Computed values

hexagonal AuCN (space group P6mm); r²SCAN with spin-orbit coupling; r2SCAN Rashba coefficient α<sub>R</sub> at the valence band maximum 0.28 eV Å; valley splitting at the valence band maximum (r2SCAN) 0.000 meV
monoclinic Rb<sub>3</sub>HfSbS<sub>2</sub> (space group Cm); r²SCAN with spin-orbit coupling; r2SCAN Rashba coefficient α<sub>R</sub> at the valence band maximum 1.24 eV Å; valley splitting at the valence band maximum (r2SCAN) 0.000 meV
tetragonal lead hafnium oxide (PbHfO<sub>3</sub>) (space group I4cm); r²SCAN with spin-orbit coupling; r2SCAN Rashba coefficient α<sub>R</sub> at the valence band maximum 0.36 eV Å; valley splitting at the valence band maximum (r2SCAN) 0.000 meV
trigonal Pb<sub>2</sub>InSe<sub>2</sub>Cl (space group P3m1); r²SCAN with spin-orbit coupling; r2SCAN Rashba coefficient α<sub>R</sub> at the valence band maximum 1.38 eV Å; valley splitting at the valence band maximum (r2SCAN) 0.000 meV
defect chalcopyrite HgIn<sub>2</sub>Te<sub>4</sub>; r²SCAN with spin-orbit coupling; r2SCAN Rashba coefficient α<sub>R</sub> at the valence band maximum 0.17 eV Å; valley splitting at the valence band maximum (r2SCAN) 0.000 meV
AuInSnTe4 (space group I-4); r²SCAN with spin-orbit coupling; r2SCAN Rashba coefficient α<sub>R</sub> at the valence band maximum 1.83 eV Å; valley splitting at the valence band maximum (r2SCAN) 0.000 meV
Tl3AsSe3 (space group R3m); r²SCAN with spin-orbit coupling; r2SCAN Rashba coefficient α<sub>R</sub> at the valence band maximum 0.47 eV Å; valley splitting at the valence band maximum (r2SCAN) 0.000 meV
orthorhombic NaPb<sub>2</sub>SbS<sub>4</sub> (space group Fmm2); r²SCAN with spin-orbit coupling; r2SCAN Rashba coefficient α<sub>R</sub> at the valence band maximum 1.43 eV Å; valley splitting at the valence band maximum (r2SCAN) 0.000 meV